Computed values

Compound; Symmetry; System; Method; Remark; Result
cubic MgTi2O4; -; -; BEEF-vdW; -; cell volume per atom 11 Å³/atom
CaTiBr6; R-3, no. 148; -; SevenNet-l3i5 (machine-learned potential); -; formation energy from the elements -1.5 eV/atom
ScTiRu6B; P4_2/mmc, no. 131; -; r2SCAN; doubtful: two programs disagree under PBEsol; refractive index at a wavelength of 589 nm 4.111
Ti2Sn; P6_3/mmc, no. 194; -; PBEsol; -; "Hill shear modulus 64.81 GPa; Young's modulus (Voigt–Reuss–Hill average) 165.9 GPa; elastic constant C11 225.7 GPa; elastic constant C12 111.3 GPa; elastic constant C13 46.75 GPa; elastic constant C33 268.7 GPa"
Mn3GeTe4; I-42m; on the lattice of Cu3GeTe4; r2SCAN; -; net magnetic moment μ 1.6 μ_B/atom
NbB12; Fm-3m, no. 225; -; PBEsol; -; cell volume per atom 8 Å³/atom
Al2Ga3N3As2; C2, no. 5; +1.5% isotropic strain within the (001) plane; r2SCAN; -; "elastic strain energy 4.717 meV/atom; ⟨σ_∥⟩ (tension positive) 3.413 GPa"
SrRuFeO6; P312; -; HSE06; -; calculated E_gap 1.8 eV
Ti5Co4Pt; P4/mmm, no. 123; -; TM; -; "near-Fermi-level density of states (DOS, window half-width ≈ 0.2 eV) 0.924 states/eV per atom; spin polarization near the Fermi level 39.62 %; highest spin moment of any atom 1.127 Bohr magnetons"
CaMn3SiGe3O12; R-3; -; MS1; "not the ground state; doubtful: it includes the strain energy of another functional's geometry"; formation energy from the elements -2.0 eV/atom
Y2Co5P2; P4/mmm; +1.5% biaxial strain in the (001) plane; MGGAC; doubtful: the run may have ended in a false, metastable or unconverged electronic or spin state; "near-Fermi-level density of states (DOS, window half-width ≈ 0.2 eV) 0.704 states/eV per atom; spin polarization near the Fermi level -34.72 %; highest spin moment of any atom 1.553 Bohr magnetons"
PbZrO3; Amm2, no. 38; under uniaxial strain of +0.75% in the [001] direction; HSE06; -; calculated E_gap 3.7 eV
Ga5P3As2; C2, no. 5; -; PBEsol; -; effective mass of electrons 0.08 m_0
Hg2PoTe; P4/mmm, no. 123; under uniaxial strain of +3% in the [110] direction; HSE12; -; calculated E_gap 0.0 eV
LaZnSi2; P2_1/m, no. 11; under uniaxial strain of +1.5% in the [100] direction; r2SCAN; -; "near-Fermi-level density of states (DOS, window half-width ≈ 0.2 eV) 0.329 states/eV per atom; elastic strain energy 1.077 meV/atom; uniaxial tensile stress (negative in compression) 1.227 GPa"
CsCoS2; R3m, no. 160; -; MACE-MPA-0 (machine-learned potential); -; lowest optical-branch frequency at the BZ center (negative for an imaginary mode) 67.59 cm-1
Ba4Zn6TlInSn8; I-42m; -; r2SCAN; -; formation energy from the elements -0.4 eV/atom
TaTiW4; C2/m, no. 12; under uniaxial strain of +1.6% in the [010] direction; r2SCAN; -; cell volume per atom 16 Å³/atom
Mg2Sc2O5; P6_3/mmc, no. 194; -; MACE-MPA-0 (machine-learned potential); -; "Hill shear modulus 50.49 GPa; Young's modulus (Voigt–Reuss–Hill average) 134.0 GPa; elastic constant C11 213.6 GPa; elastic constant C12 135.5 GPa; elastic constant C13 65.62 GPa; elastic constant C33 210.4 GPa"
Hf3Pb3C4Ge2; Pmm2, no. 25; -; PBEsol; -; formation energy from the elements 0.8 eV/atom
gamma-TiAl; P4/mmm, no. 123; -; rev-vdW-DF2; -; θ_D from the mean sound velocity 549.4 K
HfTiGe; P4/nmm; -; PET-OMAD-S (machine-learned potential); -; cell volume per atom 17 Å³/atom
C4H21NO6; P2_1/m, no. 11; at a pressure of 2 GPa; TASK; doubtful; reciprocal of the direction-averaged inverse hole effective mass 4.501 m_0
Sr2ZnBN3; P4/mmm, no. 123; -; BEEF-vdW; -; cell volume per atom 16 Å³/atom
Bi2SO5; P1, no. 1; -; SevenNet-l3i5 (machine-learned potential); -; bulk modulus B 39 GPa
VZnGa2; I-4m2; +2.4% uniaxial strain along [001]; HSE06; -; "near-Fermi-level density of states (DOS, window half-width ≈ 0.2 eV) 0.289 states/eV per atom; average Fermi velocity 6.879 10⁵ m/s"
Al6Si5; R-3c, no. 167; +2% [0001] uniaxial strain, lateral dimensions fixed; MN12-SX; -; effective mass of electrons 0.27 m_0
Hg3Zn3S4Te2; P3m1, no. 156; -; PET-OMat-S (machine-learned potential); -; lowest optical-branch frequency at the BZ center (negative for an imaginary mode) 12.65 cm-1
NbFe2Ni5; I4/mmm; on the lattice of CrFe2Ni5; SCAN+rVV10; -; "near-Fermi-level density of states (DOS, window half-width ≈ 0.2 eV) 0.559 states/eV per atom; spin polarization near the Fermi level -75.86 %; highest spin moment of any atom 2.555 Bohr magnetons"
Ta11Cr; Cmmm, no. 65; at a pressure of 8 GPa; PBEsol; -; calculated E_gap 0.0 eV
MnIr5; Cmmm, no. 65; -; PBEsol; -; net magnetic moment μ 0.3 μ_B/atom
Sr3LaRuZnO8; Amm2, no. 38; +1.6% isotropic strain within the (100) plane; r2SCAN; -; "maximum distance from O to its first-shell neighbors 2.408 Å; ε_zz (z normal to the (100) plane) -1.363 %"